Calculated properties

* TaNbO4(1 0 1) (P2_1, no. 4): r²SCAN surface formation energy 1.20 J/m2
* AuSb16F47 (P1), (010) surface: r2SCAN+rVV10 surface formation energy 0.36 J/m2